Calculated properties

## Ba3Rh2O9(10-14) surface [R-3c, no. 167]
r2SCAN results
γ_surf: 0.61 J m-2

## YMgCu4(111) surface [F-43m, no. 216]
r2SCAN results
γ_surf: 1.46 J m-2

## Ba2SrSiO5 [I4/mcm], (211) surface
r2SCAN results
remark: may be polar
γ_surf: 0.82 J m-2

## LiYTe2(0001) surface [R-3m, no. 166]
r2SCAN results
γ_surf: 0.22 J m-2

## BaSn2Bi(20-25) surface [R-3m, no. 166]
r2SCAN+rVV10 results
γ_surf: 0.56 J m-2

## RuSiAsP [Pnma], (100) surface
PBEsol results
γ_surf: 1.51 J m-2

## Cr3VO6(10-14) surface [R-3, no. 148]
r2SCAN+U results
γ_surf: 1.58 J m-2

## Mn13Ge2I24(-111) surface [P-1, no. 2]
r2SCAN+U+rVV10 results
γ_surf: 0.20 J m-2